Computed values

Task: estimate the r2SCAN result for the (001) surface of FrCdI3 (C2/m) (18.2 Å film).
Answer: ionization potential (IP) 6.10 eV

Q: What does MS2 give for Ti5Pd2NiSi8 (Pm)?
A: The electronic density of states near the Fermi level (within about 0.4 eV) is 0.435 states/eV per atom.

Task: estimate the PBEsol result for the (010) surface of Sc3P (Pnma) (12.4 Å film).
Answer: surface energy 1.59 J/m2

Task: estimate the DD-RSH-CAM result for the Be_{Al} defect (next to 2 As and 2 P) in InAl3P2As2 (P-4m2) (on 1 of 12 sublattice sites) (remark: doubtful: the k-mesh, or the interpolation on it, may be too coarse).
Answer: total spin magnetic moment of the cell 1 μ_B and max. atomic spin moment ms 0.124 μ_B

Q: What does HSE06 give for a Pd2Au2AgCu2(001) slab (C2/m) (thickness t = 17.7 Å)?
A: The work function is 4.68 eV.

Q: What does mTASK give for the Se_{Te}^{×} defect (next to 2 Mo and 1 W) in a sheet of WMo2Se3Te3 (supercell of 27 atoms) (remark: doubtful)?
A: The ionization potential (IP) is 4.76 eV.

Q: What does HSE06 give for a LaYAg2(110) slab (Fm-3m) (thickness t = 5.2 Å)?
A: The electronic density of states near the Fermi level (within about 0.2 eV) is 0.927 states/eV per atom.

Q: What does MS-B86bl give for a Ru4AuAl5(110) slab (P4/mmm) (thickness t = 8.6 Å) (remark: doubtful: it includes the strain energy of another functional's geometry)?
A: The surface energy is 2.10 J/m2.